DFT results

As measured, ZrSi (phase not stated) has a formation enthalpy of -35.4 kcal/mol, or -0.768 eV/atom (298 K). Within DFT-PBEsol, orthorhombic ZrSi (zirconium monosilicide) [Cmmm, No. 65] is found to have an E<sub>f</sub> of -0.64 eV per atom.

hexagonal ordered Ge<sub>1.5</sub>Si<sub>1.5</sub>N<sub>4</sub> [P-6, No. 174] (+1.6% biaxial strain in the (0001) plane) was studied in DFT-PBEsol, where its computed bandgap energy equals 2.82 eV.

GeSi2O6 [C222] (+0.8% biaxial strain in the (001) plane) was studied in DFT-PBE (remark: doubtful: it includes the strain energy of another functional's geometry), where its E(ε) − E(0) equals -1.645 meV/atom.

tetragonal ClCsIRb [P4mm, No. 99] (-3.6% biaxial strain in the (001) plane) was studied in optB88-vdW, where its volume equals 45.3 Å^3/atom.